Calculations on the reaction Co(acac)2(g) + 2 SiH2Cl2(g) → CoSi2(s) + 2 CH3CCH(g) + 2 HCHO(g) + 2 CO(g) + H2(g) + 4 HCl(g) (acac: acetylacetonate) with optB88-vdW//rev-vdW-DF2 (remark: this method missed its lab check, putting depositions too far uphill) yield an electronic energy of reaction of 10.19 eV, a Gibbs free energy of reaction at 200 °C and 1 bar partial pressure of each gas of 3.70 eV, a Gibbs free energy of reaction at 300 °C and 1 bar partial pressure of each gas of 2.52 eV and a Gibbs free energy of reaction at 400 °C and 1 bar partial pressure of each gas of 1.33 eV.